Crystal  Functional  Result
gas-phase reaction Sr(C5Me5)2 + NH3 → Sr(C5Me5)(NH2) + C5Me5H  PBE0-D3(BJ)  magnitude of the transition state's imaginary frequency 303 cm-1; N-H distance in the transition state (breaking bond) 1.630 Å; Sr-C distance in the transition state (breaking bond) 2.946 Å; C-H distance in the transition state (forming bond) 1.237 Å; Sr-N distance in the transition state (forming bond) 2.430 Å
gas-phase reaction W(NMe2)5 → WH(NMe2)4 + MeN=CH2  PBE0-D3(BJ)  magnitude of the transition state's imaginary frequency 142 cm-1; C-H distance in the transition state (breaking bond) 2.058 Å; W-N distance in the transition state (breaking bond) 2.445 Å; W-H distance in the transition state (forming bond) 1.806 Å